formula; case; functional; remark; result
the reaction CoCp(CO)2* → Co(CO)2* + (Cp)* on Si-terminated CoSi2(111) precovered with 5.4 CH3 per nm²; 1.49 nm² cell; harmonic transition-state theory on rev-vdW-DF2; "this method missed its lab check on clean surfaces' barriers; the surface itself rearranges; may be too fast, as any rise to the separated fragments isn't counted; DFT didn't follow the whole path"; "log10 of the forward rate constant in s⁻¹ (200 °C) 11.0; log10 of the forward rate constant in s⁻¹ (300 °C) 11.6; log10 of the forward rate constant in s⁻¹ (400 °C) 12.0; log10 of the reaction probability per collision from the gas (300 °C, if the layer doesn't block it) 0.0"
reaction Ru(EtCp)2* → Ru(EtCp)* + (EtCp)* on Ru(0001) precovered with 7.5 CO per nm²; simulation cell of 1.59 nm² in the surface plane; harmonic transition-state theory on r2SCAN+rVV10//rev-vdW-DF2; "the same calculation in rev-vdW-DF2 missed its lab check on clean surfaces' barriers; DFT didn't follow the whole path; may be too fast, as any rise to the separated fragments isn't counted"; "log10 of the forward rate constant in s⁻¹ (200 °C) -0.4; log10 of the forward rate constant in s⁻¹ (300 °C) 1.9; log10 of the forward rate constant in s⁻¹ (400 °C) 3.5"
the reaction SiH3CH3* → CH3* + SiH3* on Ni/Si-terminated NiSi(111) precovered with 0.6 iPr-dad per nm²; 1.54 nm² cell, iPr-dad: 1,4-diisopropyl-1,4-diazabutadiene; harmonic transition-state theory on r2SCAN+rVV10//rev-vdW-DF2; "the same calculation in rev-vdW-DF2 missed its lab check on clean surfaces' barriers; an adsorbed state may be short-lived; a lower path, on which other bonds change too, may exist"; "log10 of the forward rate constant in s⁻¹ (200 °C) -6.5; log10 of the forward rate constant in s⁻¹ (300 °C) -3.4; log10 of the forward rate constant in s⁻¹ (400 °C) -1.2"
reaction SiH2I2* → SiHI2* + H* on Si-terminated PtSi(011) (axes b < a < c) precovered with 3.8 CH2CHCH2 per nm²; simulation cell of 1.58 nm² in the surface plane; harmonic transition-state theory on r2SCAN+rVV10//rev-vdW-DF2; "the same calculation in rev-vdW-DF2 missed its lab check on clean surfaces' barriers; the barrier may be too high, as the path starts above the reactants' lowest state; the layer rearranges into a higher form than its reference, and a lower one may exist"; "log10 of the forward rate constant in s⁻¹ (200 °C) 1.5; log10 of the forward rate constant in s⁻¹ (300 °C) 3.5; log10 of the forward rate constant in s⁻¹ (400 °C) 4.8; log10 of the backward rate constant in s⁻¹ (300 °C, per site at unit coverages) -1.4; log10 of the reaction probability per collision from the gas (300 °C, if the layer doesn't block it) -8.6"
reaction Zr(N(CH3)2)3* → Zr(N(CH3)2)2* + N(CH3)2* on Al-terminated D023-ZrAl3(110); -; harmonic transition-state theory on optB88-vdW//rev-vdW-DF2; the same calculation in rev-vdW-DF2 missed its lab check on barriers; "log10 of the forward rate constant in s⁻¹ (200 °C) 2.9; log10 of the forward rate constant in s⁻¹ (300 °C) 4.6; log10 of the forward rate constant in s⁻¹ (400 °C) 5.8; log10 of the backward rate constant in s⁻¹ (300 °C, per site at unit coverages) 0.5"
reaction HfH(cyclo[CCHCHCHCH])(Cp)* → HfH(cyclo[CCHCHCHCH])* + (Cp)* on Hf/N-terminated HfN(100); -; harmonic transition-state theory on rev-vdW-DF2; this method missed its lab check on barriers; "log10 of the forward rate constant in s⁻¹ (200 °C) 4.2; log10 of the forward rate constant in s⁻¹ (300 °C) 5.8; log10 of the forward rate constant in s⁻¹ (400 °C) 7.0; log10 of the backward rate constant in s⁻¹ (300 °C, per site at unit coverages) 9.1"
bond scission of adsorbed SiCl2 that gives SiCl* and Cl* on rhodium (100); -; harmonic transition-state theory on r2SCAN+rVV10//rev-vdW-DF2; "the same calculation in rev-vdW-DF2 missed its lab check on barriers; the saddle is mainly another motion than the bond's breaking"; "log10 of the forward rate constant in s⁻¹ (200 °C) 10.7; log10 of the forward rate constant in s⁻¹ (300 °C) 11.0; log10 of the forward rate constant in s⁻¹ (400 °C) 11.2; log10 of the backward rate constant in s⁻¹ (300 °C, per site at unit coverages) -2.3; log10 of the reaction probability per collision from the gas (300 °C) 0.0"
reaction Al(acac)I2* → AlI2* + acac* on Al/Cu-terminated θ-CuAl2(101); acac: acetylacetonate; harmonic transition-state theory on optB88-vdW//rev-vdW-DF2; "the same calculation in rev-vdW-DF2 missed its lab check on barriers; the path may rise further; only an estimate, as no saddle converged"; "log10 of the forward rate constant in s⁻¹ (200 °C) 12.3; log10 of the forward rate constant in s⁻¹ (300 °C) 12.8; log10 of the forward rate constant in s⁻¹ (400 °C) 13.1; log10 of the reaction probability per collision from the gas (300 °C) 0.0"
splitting of surface-bound SiI2CH3 into surface-bound SiICH3 and one iodine adatom on the silicon/titanium-terminated (131) face of C54 TiSi2 (a-axis shortest, c-axis longest); -; harmonic transition-state theory on rev-vdW-DF2; this method missed its lab check on barriers; "log10 of the forward rate constant in s⁻¹ (200 °C) 12.4; log10 of the forward rate constant in s⁻¹ (300 °C) 12.5; log10 of the forward rate constant in s⁻¹ (400 °C) 12.5; log10 of the backward rate constant in s⁻¹ (300 °C, per site at unit coverages) 10.5"
reaction SiH3N(CH3)2* → SiH2N(CH3)2* + H* on Si-terminated tetragonal MoSi2(112) precovered with 8.1 CO per nm²; simulation cell of 1.24 nm² in the surface plane; harmonic transition-state theory on r2SCAN+rVV10//rev-vdW-DF2; "the same calculation in rev-vdW-DF2 missed its lab check on clean surfaces' barriers; the surface itself rearranges; the layer rearranges into a lower form than its reference; the layer has a lower arrangement that the search missed; counts from the reactant's rearranged layer; the top may be too high, as its layer is in a higher form than the reactant's; may include a further rebuilding of the surface; only an estimate, as no saddle converged; may be too fast, as any rise to the separated fragments isn't counted"; "log10 of the forward rate constant in s⁻¹ (200 °C) 1.1; log10 of the forward rate constant in s⁻¹ (300 °C) 3.1; log10 of the forward rate constant in s⁻¹ (400 °C) 4.5"
elementary step ScI3* → ScI2* + I* on Al3Sc(111) (Al/Sc termination, C2H5 precoverage 5.2 nm⁻²); simulation cell of 1.16 nm² in the surface plane; harmonic transition-state theory on r2SCAN+rVV10//rev-vdW-DF2; "the same calculation in rev-vdW-DF2 missed its lab check on clean surfaces' barriers; the layer rearranges into a higher form than its reference, and a lower one may exist; getting through the layer probably has a higher barrier; only an estimate, as no saddle converged; may be too fast, as any rise to the separated fragments isn't counted"; "log10 of the forward rate constant in s⁻¹ (200 °C) 0.4; log10 of the forward rate constant in s⁻¹ (300 °C) 2.5; log10 of the forward rate constant in s⁻¹ (400 °C) 3.9; log10 of the reaction probability per collision from the gas (300 °C, if the layer doesn't block it) -2.9"
the reaction CHCCH* → CHC* + CH* on Ir(100); -; harmonic transition-state theory on rev-vdW-DF2; this method missed its lab check on barriers; "log10 of the forward rate constant in s⁻¹ (200 °C) 3.1; log10 of the forward rate constant in s⁻¹ (300 °C) 4.8; log10 of the forward rate constant in s⁻¹ (400 °C) 6.1; log10 of the backward rate constant in s⁻¹ (300 °C, per site at unit coverages) -2.7"
CH3CH(CH3)OH(ads) → CH3CH(CH2)OH(ads) + H(ads) on Mo(110) at a CH2CHCH2 precoverage of 2.7 nm⁻²; simulation cell of 1.12 nm² in the surface plane; harmonic transition-state theory on optB88-vdW//rev-vdW-DF2; "the same calculation in rev-vdW-DF2 missed its lab check on clean surfaces' barriers; may be too fast, as any rise to the separated fragments isn't counted"; "log10 of the forward rate constant in s⁻¹ (200 °C) 2.6; log10 of the forward rate constant in s⁻¹ (300 °C) 4.3; log10 of the forward rate constant in s⁻¹ (400 °C) 5.5"
reaction Ru(Me-amd)2(CO)2* → Ru(Me-amd)(CO)2* + Me-amd* on Al-terminated RuAl(100) precovered with 2.5 CH3 per nm²; 1.61 nm² cell, Me-amd: N,N'-dimethylacetamidinate; harmonic transition-state theory on optB88-vdW//rev-vdW-DF2; "the same calculation in rev-vdW-DF2 missed its lab check on clean surfaces' barriers; the barrier may be far too high, as the path may not begin at the reactant's lowest pose; DFT didn't follow the whole path; may be too fast, as any rise to the separated fragments isn't counted"; "log10 of the forward rate constant in s⁻¹ (200 °C) 5.1; log10 of the forward rate constant in s⁻¹ (300 °C) 6.7; log10 of the forward rate constant in s⁻¹ (400 °C) 7.9"
elementary step AlI3* → AlI2* + I* on NiAl(110) (Al/Ni termination, PF3 precoverage 3.2 nm⁻²); simulation cell of 0.94 nm² in the surface plane; harmonic transition-state theory on r2SCAN+rVV10//rev-vdW-DF2; "the same calculation in rev-vdW-DF2 missed its lab check on clean surfaces' barriers; it may split as it lands; the saddle has no imaginary mode on a rigid slab; the layer rearranges into a higher form than its reference, and a lower one may exist; an earlier saddle may be higher; may be too fast, as any rise to the separated fragments isn't counted"; "log10 of the forward rate constant in s⁻¹ (200 °C) 12.5; log10 of the forward rate constant in s⁻¹ (300 °C) 12.4; log10 of the forward rate constant in s⁻¹ (400 °C) 12.3"
step SiH3Cl* → SiH2Cl* + H* on EtCp-precovered CoSi(100) (Co/Si termination, 1.9 EtCp nm⁻²); simulation cell of 1.56 nm² in the surface plane; harmonic transition-state theory on optB88-vdW//rev-vdW-DF2; "the same calculation in rev-vdW-DF2 missed its lab check on clean surfaces' barriers; it may split as it lands"; "log10 of the forward rate constant in s⁻¹ (200 °C) 8.9; log10 of the forward rate constant in s⁻¹ (300 °C) 9.7; log10 of the forward rate constant in s⁻¹ (400 °C) 10.3"
Ni(CH2CHCH2)(CH2CHCH)(ads) → Ni(CH2CHCH2)(ads) + CH2CHCH(ads) on Ni2Al3(10-11) with Al termination; -; harmonic transition-state theory on RPBE//rev-vdW-DF2; "the saddle has no imaginary mode on a rigid slab; the barrier may be far too high, as the path may not begin at the reactant's lowest pose"; "log10 of the forward rate constant in s⁻¹ (200 °C) 8.5; log10 of the forward rate constant in s⁻¹ (300 °C) 9.4; log10 of the forward rate constant in s⁻¹ (400 °C) 10.0; log10 of the backward rate constant in s⁻¹ (300 °C, per site at unit coverages) 7.3"
the reaction MoH2Cp2* → MoH2(Cp)* + (Cp)* on Mo/N-terminated β-Mo2N(001); -; harmonic transition-state theory on optB88-vdW//rev-vdW-DF2; "the same calculation in rev-vdW-DF2 missed its lab check on barriers; an adsorbate's ring lies on the surface, and has nearly left its metal; it probably has a faster way to split"; "log10 of the forward rate constant in s⁻¹ (200 °C) 12.8; log10 of the forward rate constant in s⁻¹ (300 °C) 12.9; log10 of the forward rate constant in s⁻¹ (400 °C) 13.0"
the reaction CNH2* → NH2* + C* on Al/Cu-terminated η2-CuAl(001) (axes b < c < a); -; harmonic transition-state theory on RPBE//rev-vdW-DF2; -; "log10 of the forward rate constant in s⁻¹ (200 °C) 6.4; log10 of the forward rate constant in s⁻¹ (300 °C) 7.7; log10 of the forward rate constant in s⁻¹ (400 °C) 8.6; log10 of the backward rate constant in s⁻¹ (300 °C, per site at unit coverages) -1.6"
dissociation of adsorbed NbI5 into adsorbed NbI4 and I on the H-covered, Si-terminated NbSi2(10-12) surface (9.8 H nm⁻²); simulation cell of 1.53 nm² in the surface plane; harmonic transition-state theory on RPBE//rev-vdW-DF2; "the surface itself rearranges; the layer rearranges into a higher form than its reference, and a lower one may exist; may be too fast, as any rise to the separated fragments isn't counted"; "log10 of the forward rate constant in s⁻¹ (200 °C) 11.1; log10 of the forward rate constant in s⁻¹ (300 °C) 11.3; log10 of the forward rate constant in s⁻¹ (400 °C) 11.5"
H2O2(ads) → 2 OH(ads) on Pt(111); -; harmonic transition-state theory on r2SCAN+rVV10//rev-vdW-DF2; the same calculation in rev-vdW-DF2 missed its lab check on barriers; "log10 of the forward rate constant in s⁻¹ (200 °C) 11.1; log10 of the forward rate constant in s⁻¹ (300 °C) 11.3; log10 of the forward rate constant in s⁻¹ (400 °C) 11.5; log10 of the backward rate constant in s⁻¹ (300 °C, per site at unit coverages) -4.3; log10 of the reaction probability per collision from the gas (300 °C) 0.0"
dissociation of adsorbed HCl into adsorbed Cl and H on the Si-terminated NiSi2(111) surface precovered with 15.6 Ni per nm²; simulation cell of 1.15 nm² in the surface plane; harmonic transition-state theory on RPBE//rev-vdW-DF2; -; "log10 of the forward rate constant in s⁻¹ (200 °C) 11.5; log10 of the forward rate constant in s⁻¹ (300 °C) 11.5; log10 of the forward rate constant in s⁻¹ (400 °C) 11.6; log10 of the backward rate constant in s⁻¹ (300 °C, per site at unit coverages) 8.8; log10 of the reaction probability per collision from the gas (300 °C) -2.9"
SiHCH3(ads) → CH3(ads) + SiH(ads) on Mo5Si3(110) with Si termination; -; harmonic transition-state theory on RPBE//rev-vdW-DF2; -; "log10 of the forward rate constant in s⁻¹ (200 °C) -4.7; log10 of the forward rate constant in s⁻¹ (300 °C) -1.7; log10 of the forward rate constant in s⁻¹ (400 °C) 0.4; log10 of the backward rate constant in s⁻¹ (300 °C, per site at unit coverages) 2.3"